Computed values

compound  space group  case  method  calculated absorption onset offset E_onset − Eg [eV]  refractive index n (λ = 589 nm)  refractive-index anisotropy at 589 nm
AgIn3As2S2  P-4m2  gap: HSE06, wavelength: 589, thickness: 500  an independent-particle absorption spectrum (r2SCAN+rVV10, shifted to HSE06's gap)  0.03  3.07  0.009